DFT results

LC-ωPBE + transition-state theory with a kT/h prefactor run on As_2O≡Ga• centre near the interface of Al2O3 on Ga-terminated GaAs(001), 0.8 Å into the GaAs from interface 1, the upper cation-terminated (001) face of GaAs against Al2O3, total charge 0, reaction: Ga• + H2O → Ga-OH + H (remark: one path at one site in one model; the released atom ends up bonded, not free; an end point may not be fully relaxed; more than one step, with one saddle converged; the products have a lower arrangement; not checked against measurements) finished: log10 k_−1 (k_−1 in s⁻¹, reverse step, ZPE-corrected) at 125 °C = 8.0, log10 k_−1 (k_−1 in s⁻¹, reverse step, ZPE-corrected) at 400 °C = 10.2
HISS + transition-state theory with a kT/h prefactor run on near-interfacial V_O center in the Al2O3 (amorphous)/β-Ga2O3(-201) stack, 6.0 Å into the β-Ga2O3 from interface 1, total charge 0, reaction: the O vacancy + H2 → 2 H on its cations (remark: one path at one site in one model; the H2 is bound to the site; not checked against measurements) finished: log10 k_−1 (k_−1 in s⁻¹, reverse step, ZPE-corrected) at 125 °C = -13.8, log10 k_−1 (k_−1 in s⁻¹, reverse step, ZPE-corrected) at 400 °C = -2.7
HISS + transition-state theory with a kT/h prefactor run on O vacancy near the amorphous HfO2/amorphous InGaZn4O7 interface, 1.8 Å into the amorphous InGaZn4O7 from interface 1, total charge +1, reaction: H in the O vacancy → the vacancy + H on a nearby anion (remark: one path at one site in one model; more than one step, with one saddle converged; the products have a lower arrangement; not checked against measurements) finished: log10 k_−1 (k_−1 in s⁻¹, reverse step, ZPE-corrected) at 125 °C = 1.5, log10 k_−1 (k_−1 in s⁻¹, reverse step, ZPE-corrected) at 400 °C = 6.4
r2SCAN + transition-state theory with a kT/h prefactor run on an O vacancy near the interface of amorphous SiO2 on amorphous InGaZnO4 (model 2), 5.4 Å into the amorphous SiO2 from interface 1, total charge +1, reaction: Si-H-Si → Si-Si + H on a nearby anion (remark: one path at one site in one model; the products have a lower arrangement; not checked against measurements) finished: log10 k_−1 (k_−1 in s⁻¹, reverse step, ZPE-corrected) at 125 °C = -5.8, log10 k_−1 (k_−1 in s⁻¹, reverse step, ZPE-corrected) at 400 °C = 2.1
HISS + transition-state theory with a kT/h prefactor run on O vacancy near the amorphous HfO2/amorphous InGa3Zn2O8 interface, 0.2 Å into the amorphous HfO2 from interface 1, total charge 0, reaction: the O vacancy + H2 → 2 H on its cations (remark: one path at one site in one model; may include a change elsewhere in the stack; the products have a lower arrangement; not checked against measurements) finished: log10 k_−1 (k_−1 in s⁻¹, reverse step, ZPE-corrected) at 125 °C = -0.8, log10 k_−1 (k_−1 in s⁻¹, reverse step, ZPE-corrected) at 400 °C = 5.0
RPBE + transition-state theory with a kT/h prefactor run on N-Si2 dangling bond near the polar Al0.25Ga0.75N/Si3N4 interfaces, 5.5 Å into the amorphous Si3N4 from interface 1, the metal face, (0001), of Al0.25Ga0.75N against Si3N4, total charge 0, reaction: N• + H2 → N-H + H (remark: one path at one site in one model; the released atom ends up bonded, not free; not checked against measurements) finished: log10 k_−1 (k_−1 in s⁻¹, reverse step, ZPE-corrected) at 125 °C = 0.7, log10 k_−1 (k_−1 in s⁻¹, reverse step, ZPE-corrected) at 400 °C = 5.9
r2SCAN + transition-state theory with a kT/h prefactor run on a Si dangling bond (backed by two N and one O) near the interface of Si4O5N2 on Si(001), 4.1 Å into the amorphous Si4O5N2 from interface 1, total charge 0, reaction: Si-H + H2O → Si-OH + H2 (remark: one path at one site in one model; an end point may not be fully relaxed; more than one step, with one saddle converged; not checked against measurements) finished: log10 k_−1 (k_−1 in s⁻¹, reverse step, ZPE-corrected) at 125 °C = -14.5, log10 k_−1 (k_−1 in s⁻¹, reverse step, ZPE-corrected) at 400 °C = -3.0
HSE06+D3(BJ) + transition-state theory with a kT/h prefactor run on S vacancy near the interface of an amorphous HfO2 layer on a MoS2 monolayer, 1.5 Å into the monolayer MoS2 from interface 1, total charge +1, reaction: H in the S vacancy → the vacancy + H on a nearby anion (remark: one path at one site in one model; the products have a lower arrangement; not checked against measurements) finished: log10 k_−1 (k_−1 in s⁻¹, reverse step, ZPE-corrected) at 125 °C = -21.7, log10 k_−1 (k_−1 in s⁻¹, reverse step, ZPE-corrected) at 400 °C = -7.3
r2SCAN + transition-state theory with a kT/h prefactor run on threefold-coordinated Si atom (O_3≡Si•) near the interface of SiO2 on Si(001) (model 2), 2.6 Å into the amorphous SiO2 from interface 1, total charge 0, reaction: Si-H + H2O → Si-OH + H2 (remark: one path at one site in one model; the products have a lower arrangement; not checked against measurements) finished: log10 k_−1 (k_−1 in s⁻¹, reverse step, ZPE-corrected) at 125 °C = -20.7, log10 k_−1 (k_−1 in s⁻¹, reverse step, ZPE-corrected) at 400 °C = -6.7
HSE06 + transition-state theory with a kT/h prefactor run on O vacancy near the interfaces of HfO2 over SiO2 on Si(001), 1.1 Å into the amorphous HfO2 from interface 2, the first interface of SiO2 with HfO2, total charge +1, reaction: H in the O vacancy → the vacancy + H on a nearby anion (remark: one path at one site in one model; the products have a lower arrangement; not checked against measurements) finished: log10 k_−1 (k_−1 in s⁻¹, reverse step, ZPE-corrected) at 125 °C = 8.1, log10 k_−1 (k_−1 in s⁻¹, reverse step, ZPE-corrected) at 400 °C = 10.3
HSE06 + transition-state theory with a kT/h prefactor run on a regular O atom near the interface of amorphous Al2O3 on bixbyite In2O3(001), 1.9 Å into the amorphous Al2O3 from interface 1, total charge +1, reaction: O-H → H on another O, sought towards the channel's middle (remark: one path at one site in one model; the products have a lower arrangement; not checked against measurements) finished: log10 k_−1 (k_−1 in s⁻¹, reverse step, ZPE-corrected) at 125 °C = 8.7, log10 k_−1 (k_−1 in s⁻¹, reverse step, ZPE-corrected) at 400 °C = 10.6
HISS + transition-state theory with a kT/h prefactor run on a Si dangling bond (backed by one Ge, one O and one Si) near the interface of HfO2/SiO2 on Si0.75Ge0.25(001) strained to Si, 0.6 Å into the Si0.75Ge0.25 from interface 1, the upper (001) face of Si0.75Ge0.25 against SiO2, total charge 0, reaction: Si• + NH3 → Si-NH2 + H (remark: one path at one site in one model; the bonds that change differ from those named; the released atom ends up bonded, not free; the products have a lower arrangement; not checked against measurements) finished: log10 k_−1 (k_−1 in s⁻¹, reverse step, ZPE-corrected) at 125 °C = 9.3, log10 k_−1 (k_−1 in s⁻¹, reverse step, ZPE-corrected) at 400 °C = 11.0
r2SCAN + transition-state theory with a kT/h prefactor run on Si dangling bond (three O back bonds) near the interface of SiO2 with the polar faces of 4H-SiC, 4.6 Å into the amorphous SiO2 from interface 1, the Si face, (0001), of 4H-SiC against SiO2, total charge 0, reaction: Si• + HF → Si-F + H (remark: one path at one site in one model; the released atom ends up bonded, not free; an end point may not be fully relaxed; more than one step, with one saddle converged; not checked against measurements) finished: log10 k_−1 (k_−1 in s⁻¹, reverse step, ZPE-corrected) at 125 °C = -38.1, log10 k_−1 (k_−1 in s⁻¹, reverse step, ZPE-corrected) at 400 °C = -17.0
HSE06 + transition-state theory with a kT/h prefactor run on SiO2 on Si0.75Ge0.25(001) strained to Si, Si dangling bond (backed by two Si and one Ge, a centre of the Pb family) near the interface, 0.9 Å into the Si0.75Ge0.25 from interface 1, total charge 0, reaction: Si-H → bare Si + H in a nearby bond (remark: one path at one site in one model; more than one step, with one saddle converged; the products have a lower arrangement; this method missed its lab check) finished: log10 k_−1 (k_−1 in s⁻¹, reverse step, ZPE-corrected) at 125 °C = 6.7, log10 k_−1 (k_−1 in s⁻¹, reverse step, ZPE-corrected) at 400 °C = 9.5
r2SCAN+rVV10 + transition-state theory with a kT/h prefactor run on an O vacancy near the interface of monoclinic HfO2(001) on amorphous SiO2, 2.2 Å into the amorphous SiO2 from interface 1, total charge 0, reaction: among the atoms of Si-Si + a free H atom, a step that breaks Si-Si and Si-O and forms Si-H (remark: one path at one site in one model; a more direct path may be much lower; not checked against measurements) finished: log10 k_−1 (k_−1 in s⁻¹, reverse step, ZPE-corrected) at 125 °C = -1.4, log10 k_−1 (k_−1 in s⁻¹, reverse step, ZPE-corrected) at 400 °C = 4.7
HSE06 + transition-state theory with a kT/h prefactor run on unsaturated Ga bond with As_2O back-bonds near the interface of Al2O3 on cation-terminated In0.5Ga0.5As(001), 0.5 Å into the In0.5Ga0.5As from interface 2, the lower cation-terminated (001) face of In0.5Ga0.5As against Al2O3, total charge 0, reaction: Ga-H → bare Ga + H in a nearby bond (remark: one path at one site in one model; the bonds that change differ from those named; the products have a lower arrangement; not checked against measurements) finished: log10 k_−1 (k_−1 in s⁻¹, reverse step, ZPE-corrected) at 125 °C = 9.9, log10 k_−1 (k_−1 in s⁻¹, reverse step, ZPE-corrected) at 400 °C = 11.4
HISS + transition-state theory with a kT/h prefactor run on an N dangling bond (backed by three Ga) near the interface of SiO2 on GaN(1-100), 0.8 Å into the GaN from interface 1, total charge 0, reaction: N• + H2 → N-H + H (remark: one path at one site in one model; the products have a lower arrangement; not checked against measurements) finished: log10 k_−1 (k_−1 in s⁻¹, reverse step, ZPE-corrected) at 125 °C = 5.6, log10 k_−1 (k_−1 in s⁻¹, reverse step, ZPE-corrected) at 400 °C = 8.8
r2SCAN + transition-state theory with a kT/h prefactor run on a regular O atom near the interface of amorphous Al2O3 on amorphous InGaZnO4, 1.2 Å into the amorphous Al2O3 from interface 1, total charge +1, reaction: O-H → H on another O, sought towards the channel's middle (remark: one path at one site in one model; the products have a lower arrangement; not checked against measurements) finished: log10 k_−1 (k_−1 in s⁻¹, reverse step, ZPE-corrected) at 125 °C = 2.0, log10 k_−1 (k_−1 in s⁻¹, reverse step, ZPE-corrected) at 400 °C = 6.7
r2SCAN + transition-state theory with a kT/h prefactor run on regular Si-N bond near the interface of Si3N4 on Si(001), 0.5 Å into the Si from interface 1, total charge 0, reaction: Si-N + H2O → Si-OH + H-N (remark: one path at one site in one model; not checked against measurements) finished: log10 k_−1 (k_−1 in s⁻¹, reverse step, ZPE-corrected) at 125 °C = 4.7, log10 k_−1 (k_−1 in s⁻¹, reverse step, ZPE-corrected) at 400 °C = 8.3
RPBE + transition-state theory with a kT/h prefactor run on a regular Hf-O bond near the interface of amorphous HfO2 on amorphous In2O3, 2.0 Å into the amorphous HfO2 from interface 1, total charge 0, reaction: Hf-O + H2 → Hf-H + H-O (remark: one path at one site in one model; an end point may not be fully relaxed; the path dips below its end; the products have a lower arrangement; not checked against measurements) finished: log10 k_−1 (k_−1 in s⁻¹, reverse step, ZPE-corrected) at 125 °C = 6.6, log10 k_−1 (k_−1 in s⁻¹, reverse step, ZPE-corrected) at 400 °C = 9.4
r2SCAN + transition-state theory with a kT/h prefactor run on Si DB with Si_2O backbonding near the Al2O3/Si(001) interface, 0.6 Å into the Si from interface 1, the upper (001) face of Si against Al2O3, total charge 0, reaction: Si• + H2O → Si-OH + H (remark: one path at one site in one model; the released atom ends up bonded, not free; an end point may not be fully relaxed; more than one step, with one saddle converged; not checked against measurements) finished: log10 k_−1 (k_−1 in s⁻¹, reverse step, ZPE-corrected) at 125 °C = 4.4, log10 k_−1 (k_−1 in s⁻¹, reverse step, ZPE-corrected) at 400 °C = 8.1
HISS + transition-state theory with a kT/h prefactor run on Si DB with Si_2O backbonding near the HfO2/Si(001) interface, 0.6 Å into the Si from interface 2, the lower (001) face of Si against HfO2, total charge 0, reaction: Si-H + H′2 → Si-H′ + HH′ (remark: one path at one site in one model; the products have a lower arrangement; the same calculation in HSE06 missed its lab check) finished: log10 k_−1 (k_−1 in s⁻¹, reverse step, ZPE-corrected) at 125 °C = -5.8, log10 k_−1 (k_−1 in s⁻¹, reverse step, ZPE-corrected) at 400 °C = 2.1
HISS + transition-state theory with a kT/h prefactor run on O vacancy near the amorphous HfO2/amorphous In3GaZn2O8 interface, 2.9 Å into the amorphous In3GaZn2O8 from interface 1, total charge +1, reaction: H in the O vacancy → the vacancy + H on a nearby anion (remark: one path at one site in one model; the products have a lower arrangement; not checked against measurements) finished: log10 k_−1 (k_−1 in s⁻¹, reverse step, ZPE-corrected) at 125 °C = 3.7, log10 k_−1 (k_−1 in s⁻¹, reverse step, ZPE-corrected) at 400 °C = 7.7
HISS + transition-state theory with a kT/h prefactor run on dangling bond on a Ge atom back-bonded to two Ge and one Si, near the interface between SiO2 and unstrained Si0.25Ge0.75(001), 0.5 Å into the Si0.25Ge0.75 from interface 2, total charge 0, reaction: Ge• + H2 → Ge-H + H (remark: one path at one site in one model; the released atom ends up bonded, not free; the same calculation in HSE06 missed its lab check) finished: log10 k_−1 (k_−1 in s⁻¹, reverse step, ZPE-corrected) at 125 °C = -1.8, log10 k_−1 (k_−1 in s⁻¹, reverse step, ZPE-corrected) at 400 °C = 4.5